Calculated properties

When the gas-phase reaction CH2CCHNH2 → CH2CCH + NH2 is calculated with a collision-limit estimate on ωB97M-V//PBE0-D3(BJ) with Lindemann falloff (remark: not checked against measurements), the log10 of an upper bound on the rate constant in s⁻¹ (300 °C, in 100 Pa of N2) is -11.8.